compound, space group, system, method, result
tin tungsten oxide SnWO5, I4mm, at 2 GPa, DFT (PBEsol), change in volume -1.754 %
barium titanium tin oxide Ba2TiSnO6, Amm2, +2.4% uniaxial strain along [100], WC, mean electron effective mass 0.36 m_e
Sn3GePb3, Cm, -, r2SCAN meta-GGA, theoretical band gap 0.00 eV
Lu2La2N3F3, Pm, +1% biaxial strain in the (001) plane, MACE-MPA-0 (machine-learned potential), "energy relative to the unstrained cell 1.371 meV/atom; mean in-plane stress, positive in tension 1.343 GPa"